DFT results

[SevenNet-l3i5 (machine-learned potential)] AlNiPtHf [F-43m, cubic]: formation energy per atom = -0.87 eV per atom
[hybrid DFT (HSE06)] Cu6LiGe [P-6m2, hexagonal] (remark: doubtful: it includes the strain energy of another functional's geometry): formation energy per atom = -0.05 eV per atom